Computed values

Task: estimate the hybrid DFT (HSE06) result for monoclinic Nb2TaW6 (space group C2/m).
Answer: N(E) within ~0.4 eV of E_F 0.388 states/eV per atom

Q: What does hybrid DFT (HSE06) give for a neutral O vacancy defect (site 2 of 5) in tetragonal Sr2LaMn2O7 (space group I4mm) (48-atom cell)?
A: The N(E) within ~0.4 eV of E_F is 0.064 states/eV per atom, the spin polarization ratio near the Fermi energy is 100 %, the total spin magnetic moment of the cell is 30 μB and the highest spin moment of any atom is 3.490 μB.

Task: estimate the optB88-vdW+U result for a Sc atom occupying a Cu lattice site in orthorhombic Ba2CuO3 (space group Immm) (1 in 5) (remark: doubtful: a missing or small moment may come from starting with too little spin, or none).
Answer: N(E) within ~0.4 eV of E_F 0.166 states/eV per atom

Q: What does HISS give for a neutral In interstitial in orthorhombic RhIn2S4 (space group Imma) (28-atom cell)?
A: The N(E) within ~0.4 eV of E_F is 0.128 states/eV per atom.